DFT results

Within PBEsol, intermetallic CoNi<sub>2</sub>CuSn<sub>4</sub> (space group P3m1) (sheared by +2.25% between the [0001] and [11-20] axes) is found to have a density of states within about 0.2 eV of the Fermi level of 0.584 states/eV per atom, an energy relative to the unstrained cell of 2.020 meV/atom and a shear stress of 1.697 GPa.